Calculated properties

- Ge2Hf3N8Si (space group Pm): LAK (remark: doubtful) hole mass (harmonic mean over directions) 1.527 m_e
- ordered Sn0.25Ge0.5Si0.25O2 (space group C2): GGA-PBEsol hole mass (harmonic mean over directions) 3.484 m_e
- CaMgTe4 (space group P2_1/c): r²SCAN hole mass (harmonic mean over directions) 0.555 m_e, energy of mixing from MgTe2 and CaTe2 in the Pa-3 structure 10.10 meV/atom
- InN3Y2 (space group Pmmm): GGA-PBEsol hole mass (harmonic mean over directions) 0.306 m_e, shear modulus (Hill average) 108.9 GPa, Young's modulus (Hill average) 268.8 GPa, highest zone-centre vibration of the computed cell 567.8 cm⁻¹, Poisson's ratio (Hill average) 0.234, longitudinal speed of sound in a polycrystal 6.834 km/s